DFT results

crystal, case, theory, remark, a_iso(⁶⁷Zn) [MHz], axial hyperfine parameter b(⁶⁷Zn) (where A∥ = a + 2b) [MHz]
zincite (ZnO), "nearest-neighbor S(O)–N(O) pair, charge 0, spin 1/2, about Cs symmetry, nucleus: Zn with 3 O at 1.96 Å and 1 S at 2.29 Å, 5.22 Å from the atom with the most spin", PBEsol on HSE06 geometries, the isotropic part lacks core polarization, 1.37, 2.05